Computed values

monoclinic zirconium(IV) oxide, substitutional osmium on the zirconium site, charge +3, spin 1/2, about C1 symmetry, nucleus: Zr with 7 O at 2.04 to 2.30 Å, 3.48 Å from the atom with the most spin
functional: HSE06
remark: hardly checked against measurements for such a metal; the isotropic part is numerically unsure by about 3 MHz; the isotropic part lacks core polarization
⁹¹Zr hyperfine interaction tensor eigenvalue closest to zero: -9.68 MHz
A(⁹¹Zr) principal value (middle in magnitude): -10.2 MHz
⁹¹Zr principal hyperfine coupling constant of largest magnitude: -16.1 MHz